1. Ba2SrPbTe4 in P2/m: PET-OMat-S (machine-learned potential) formation energy -1.43 eV per atom
2. tetragonal CaLaZn in I4mm, #107: DFT-HSE06 (remark: doubtful: it includes the strain energy of another functional's geometry) formation energy -0.17 eV per atom